Computed values

B2 W₀.₅Mo₀.₅ (Pm3̄m)
functional: r²SCAN
volume: 15.8 Å³ per atom

Pt₅Ag₇ (Pm)
functional: vdW-DF3-opt2
net moment: 0.00 μB per atom

Ba₂RhAu (Amm2)
functional: r²SCAN+rVV10, from the Fermi surface
mean plasma frequency: 1.70 eV

Lu₂Ge₂O₇ (C2/m)
functional: r²SCAN
shear modulus: 56 GPa
Young's modulus: 148 GPa

Ca2SnS4 (Pnma)
functional: r²SCAN
lattice thermal conductivity along a at 300 K by the Boltzmann equation in r2SCAN: 2.53 W/(m K)
lattice thermal conductivity along b at 300 K by the Boltzmann equation in r2SCAN: 3.69 W/(m K)
lattice thermal conductivity along c at 300 K by the Boltzmann equation in r2SCAN: 4.18 W/(m K)
free path beyond which half of the heat is carried at 300 K by the Boltzmann equation in r2SCAN: 62.7 nm
mean lattice thermal conductivity with one isotope of each element at 300 K by the Boltzmann equation in r2SCAN: 3.52 W/(m K)
share of the heat-carrying phonons' scattering that is by four-phonon collisions at 300 K by the Boltzmann equation in r2SCAN: 6.8 %

HgAuS (C2/m)
functional: r²SCAN
energy of formation: -0.16 eV per atom

Rb₂S₂ (P6̄2m)
functional: HSE06, with r²SCAN's spin-orbit correction
theoretical band gap in the photodiode: 2.65 eV

CoSn (P6/mmm)
functional: GGA-PBEsol
bulk modulus: 146 GPa

CsRb₂LuTe₃ (C2/m), (110) face
functional: r²SCAN
surface energy: 0.19 J/m²

brownmillerite Sr₂In₂O₅ (Ima2)
functional: the Bethe-Salpeter equation for an X-ray absorption spectrum (on r²SCAN's bands)
remark: at one of O's 3 sites
cross-section at the first peak of the O K edge by the Bethe-Salpeter equation: 1.54 Mb

Zr₄RhSi (P4/mcc)
functional: r²SCAN
bulk modulus: 133 GPa

Ca2AuN (Cmcm)
functional: r²SCAN
density: 6.16 g/cm³
energy above competing phases: -39 meV/atom
cohesive energy: 4.02 eV/atom
states at Fermi level: 0.07 per eV per atom

Ta₆Mo₅Co (Immm)
functional: r²SCAN
density: 13.80 g/cm³
energy above competing phases: 21 meV/atom
cohesive energy: 6.90 eV/atom
states at Fermi level: 0.54 per eV per atom

YAuSi (P6₃/mmc)
functional: r²SCAN
shear modulus: 52 GPa
Young's modulus: 134 GPa

CuGaTeS (Cc)
functional: r²SCAN
shear modulus: 33 GPa
Young's modulus: 85 GPa

CaTaN2 (R-3m), wavelength: 633, thickness: 10
functional: PBEsol, for the best-conducting or the mean polarisation
energy of the lowest plasmon for the best-conducting or the mean polarisation: 1.81 eV
photon energy at which transitions between bands give an ε2 of 1 for the best-conducting or the mean polarisation: 0.55 eV

TaNb4C4 (I4/m)
functional: r²SCAN+rVV10
density: 9.07 g/cm³
energy above competing phases: 40 meV/atom
cohesive energy: 8.05 eV/atom
states at Fermi level: 0.34 per eV per atom

tetragonal LaOF
functional: r²SCAN
lattice thermal conductivity in r2SCAN at 300 K in the best direction: 8.40 W/(m K)

IrN₂ (P2₁/c)
functional: r²SCAN
density: 13.31 g/cm³
energy above competing phases: 323 meV/atom
cohesive energy: 5.26 eV/atom

BaMg₂(AsO₄)₂ (R3̄)
functional: r²SCAN
energy of formation: -2.35 eV per atom

Ag7Cd (Fm-3m)
functional: isotropic Eliashberg theory in r²SCAN
superconducting temperature by isotropic Eliashberg theory in r2SCAN, with any correction for spin-orbit coupling: 0.0 K

La4Al2O9 (P21/c)
functional: HSE
energy of formation: -3.48 eV per atom

MoMn₃B₄ (Pmm2)
functional: Meep, on r²SCAN
wire-grid extinction ratio at 365 nm: 30.2 dB
wire-grid transmittance at 365 nm: 65 %

Zn₂GeS₄ (I4̄)
functional: r²SCAN+rVV10
theoretical least direct gap: 2.43 eV